First-principles data

| formula | symmetry | case | functional | remark | surface formation energy [J/m^2] | lab value |
|---|---|---|---|---|---|---|
| GaZn3LuO6 | R3m, rhombohedral | (01-12) surface plane | r2SCAN meta-GGA | - | 1.41 | - |
| HfSc | P-6m2, hexagonal | (11-20) surface plane | r2SCAN meta-GGA | - | 1.63 | - |
| SnIn2CdAs4 | I-42m, tetragonal | (102) surface plane | r2SCAN+rVV10 | - | 0.70 | - |
| WErC2 | Pnma, orthorhombic | (101) surface plane | r2SCAN meta-GGA | - | 2.09 | - |
| TiTbO3F | P21/c, monoclinic | (010) surface plane | r2SCAN meta-GGA | - | 0.71 | - |
| SnSe2 | Fd-3m, cubic | (311) surface plane | r2SCAN meta-GGA | - | 0.32 | - |
| W2N | P63/mmc, hexagonal | (10-10) surface plane | r2SCAN+rVV10 | - | 3.43 | - |
| Ag2HgGeTe3S | P1 | (101) surface | r2SCAN meta-GGA | may be polar | 0.29 | - |
| W4ZrO12 | P21/c, monoclinic | (010) surface plane | r2SCAN+rVV10 | - | 1.11 | - |
| ZrO2 | C2/m | (001) surface | r2SCAN meta-GGA | - | 0.78 | ZrO2 (monoclinic, P21/c): mean surface energy 3.4 J/m² (surface enthalpy, anhydrous surface, averaged over facets, calorimetry on nanoparticles) |
| ZnCd4O5 | I-4, tetragonal | (132) surface plane | r2SCAN meta-GGA | - | 0.95 | - |
| Ta2BaO6 | P-31m, trigonal | (11-22) surface plane | r2SCAN meta-GGA | - | 0.72 | - |
| SmIrSb | Pnma | (101) surface | r2SCAN+rVV10 | - | 1.36 | - |
| GaCuTeS | Cc, monoclinic | (11-1) surface plane | r2SCAN meta-GGA | - | 0.42 | - |
| Dy3TlS | Pnma | (110) surface | r2SCAN+rVV10 | - | 1.27 | - |
| sulvanite-type VCu3Se4 | - | (211) surface plane | r2SCAN meta-GGA | may be polar | 0.65 | - |